First-principles data

crystal & case & method & remark & result \\
\hline
Cu(CH3N(CH3)CH2C(CH3)O) adsorbed on Cu(111) & - & r2SCAN+rVV10//rev-vdW-DF2 & the same calculation in rev-vdW-DF2 missed its lab check & formation energy w.r.t. Cu(s) + CH$_{4}$(g) + H$_{2}$O(g) + NH$_{3}$(g) + H$_{2}$(g) 5.23 eV \\
CCHO(ads) on Ru(0001) & - & r2SCAN+rVV10//rev-vdW-DF2 & the same calculation in rev-vdW-DF2 missed its lab check & E$_{form}$ (ref. CH$_{4}$(g), H$_{2}$O(g), H$_{2}$(g)) 2.54 eV \\
CH$_{3}$C(CH$_{2}$)NCCH$_{3}$ adsorbed on the (111) facet of CoSi$_{2}$ with Si as the terminating layer & - & optB88-vdW//rev-vdW-DF2 & the same calculation in rev-vdW-DF2 missed its lab check & E$_{form}$ (ref. CH$_{4}$(g), NH$_{3}$(g), H$_{2}$(g)) 4.63 eV \\
oxygen vacancy in amorphous InGaZnO$_{4}$ (cooling rate 3 K/ps) & mean over 6 sites with 1 In + 1 Ga + 2 Zn around the O site, Fermi level at the conduction band minimum, against ½O2 & HSE06 & a learned potential made the glass; not checked against measurements & energy of formation for charge state +2 3.52 eV \\